Simulation summary

crystal  system  theory  remark  min. N-O bond length (to surface) [angstrom]  maximum N–O bond distance to the substrate [angstrom]  height above the topmost non-hydrogen atom of the adsorbate-free surface [angstrom]
ZnO(0001) (wurtzite, hydroxylated, 5.6 bridging OH/nm²)  N atom (bonded to 2 O of the surface) of reacted NF3 (split into NO (with O from the slab, on O) and 3 × F (on Zn)), surface coverage 0.92 nm⁻²  r²SCAN+rVV10  the slab has an unscreened polarization field; other products may be lower  1.17  1.41  1.7